First-principles data

At the PBE0@PBE level, ordered Mg0.5Zn0.5Se (R3m) (at 4.5 GPa) shows a calculated VBM–CBM gap of 3.66 eV.
According to mBJ, the strontium zirconium titanium oxide Sr3ZrTi2O9 (P-3m1) (+0.75% shear strain between [11-20] and [0001]) has a calculated VBM–CBM gap of 3.24 eV.
At the DFT (PBEsol) level, ordered CuCl0.75Br0.25 (P3m1) shows a calculated VBM–CBM gap of 0.52 eV.
According to DFT (PBEsol), NaInTe2 (I4/mcm) (at 1 GPa) has a calculated VBM–CBM gap of 0.51 eV.
At the DFT (PBEsol) level, MgZnO2 (P3m1) (P3m1 order with 25% unlike pairs) shows a calculated VBM–CBM gap of 1.53 eV. Experimentally, Mg0.5Zn0.5O (alloy) has a band gap of 4.5 eV (film).
According to SCAN, ordered In0.5Ga0.25Al0.25N (P3m1) (at 12 GPa) has a calculated VBM–CBM gap of 1.08 eV.
At the PBE0@PBE level, ordered Ta1.5Nb0.5O5 (Amm2) (at 1.5 GPa) shows a calculated VBM–CBM gap of 5.44 eV.
At the DFT (PBEsol) level, ordered Sr0.5Ca0.5ZrO3 (P4/mmm) shows a calculated VBM–CBM gap of 3.30 eV.